## 4H-SiC (P63mc), Al on Si's site next to Si on C's site, 4H polytype, charge +1, on the Si site with 4 C at 1.88 to 1.89 Å and the C site with 4 Si at 1.89 Å
DFT (r2SCAN) results
Bader charge of Si (one atom 1.2 Å from the defect's centre): -1.21 e
Bader charge of C (mean over 3 atoms 2.2 Å from the defect's centre): -2.70 e
Bader charge of Si (mean over 3 atoms 2.9 Å from the defect's centre): 2.49 e
Bader charge of C (mean over 5 atoms 3.5 Å from the defect's centre): -2.75 e
Bader charge of Si (mean over 3 atoms 3.5 Å from the defect's centre): 2.71 e
Bader charge of C (one atom 4.3 Å from the defect's centre): -2.69 e

## bare (10-10)-oriented β-Si3N4 surface, surface Si atom (bonded to 3 N, and to Cl of the adsorbate; 0.3 Å above the adsorbate-free surface's top heavy atom) beside intact adsorbed SiH2Cl2, θ = 0.76 nm⁻²
r2SCAN on r2SCAN+rVV10 geometries results
remark: at best metastable, as a reacted form is lower
Bader charge of Si (ground state): 3.03 e
Bader charge of Si (with the core hole, counting its charge): 2.88 e

## α-cristobalite SiO2(101) with 4.9 Cl per nm², surface Si atom (bonded to 3 O, and to C of the adsorbate; 2.3 Å below the adsorbate-free surface's top heavy atom) beside reacted AlMe2Cl (split into CH3AlCl2 (with Cl from the slab, on Cl) and CH3 (on Si)), coverage 0.61 per nm²
r2SCAN on r2SCAN+rVV10 geometries results
remark: other products may be lower
Bader charge of Si (ground state): 3.12 e
Bader charge of Si (with the core hole, counting its charge): 3.00 e